First-principles data

GeO6RuSr2 (I4/m) was studied in r²SCAN, where its magnetic moment equals 0.20 Bohr magnetons per atom.

Ta3VSe8 (P3m1) was studied in PBE (remark: doubtful: it includes the strain energy of another functional's geometry), where its formation energy per atom equals -0.78 eV per atom.

Ga5P2As2Sb (Cm) was studied in HSE06@PBE, where its calculated band gap equals 1.30 eV.

C6Si5Sn (P3m1) (uniaxially strained by -4.5% along [0001]) was studied in PBEsol, where its V/N equals 10.8 Å³ per atom.